Simulation summary

MACE-MPA-0 (machine-learned potential) run on Nb3TaP4 [C2] finished: transverse acoustic velocity v_T in polycrystalline form = 3.854 km/s, Debye temperature (elastic) = 511.6 K
PET-OMat-S (machine-learned potential) run on CoFe3Ti4 [Im-3m] finished: transverse acoustic velocity v_T in polycrystalline form = 3.420 km/s, Debye temperature (elastic) = 484.6 K
PET-OMat-S+D3(BJ) (machine-learned potential) run on InAlSc6N8 [Pm] finished: transverse acoustic velocity v_T in polycrystalline form = 5.337 km/s, Debye temperature (elastic) = 789.2 K
MACE-MPA-0+D3(BJ) (machine-learned potential) run on Al2GaYO6 [R3] finished: transverse acoustic velocity v_T in polycrystalline form = 4.126 km/s, Debye temperature (elastic) = 634.3 K
MACE-MPA-0 (machine-learned potential) run on In6AlGaTe7S [Cm] finished: transverse acoustic velocity v_T in polycrystalline form = 1.435 km/s, Debye temperature (elastic) = 147.9 K
PET-OMat-S (machine-learned potential) run on Pb2MoWO8 [I-4] finished: transverse acoustic velocity v_T in polycrystalline form = 1.773 km/s, Debye temperature (elastic) = 237.1 K
PBE run on Zn4Si3GeN8 [P1] finished: transverse acoustic velocity v_T in polycrystalline form = 4.172 km/s, Debye temperature (elastic) = 614.7 K
PBE run on AlGaIn2As3P [Pmm2] finished: transverse acoustic velocity v_T in polycrystalline form = 2.654 km/s, Debye temperature (elastic) = 297.8 K
SevenNet-l3i5 (machine-learned potential) run on Pt3PdGe4 [Pm] finished: transverse acoustic velocity v_T in polycrystalline form = 1.443 km/s, Debye temperature (elastic) = 189.7 K
GFN1-xTB (tight binding) run on HfGeSi4N8 [Pm] finished: transverse acoustic velocity v_T in polycrystalline form = 2.650 km/s, Debye temperature (elastic) = 386.9 K
PBEsol run on ZnMgSiS4 [Imma] finished: transverse acoustic velocity v_T in polycrystalline form = 2.937 km/s, Debye temperature (elastic) = 371.3 K
PBEsol run on AlIn4N5 [C2/m] finished: transverse acoustic velocity v_T in polycrystalline form = 3.799 km/s, Debye temperature (elastic) = 553.1 K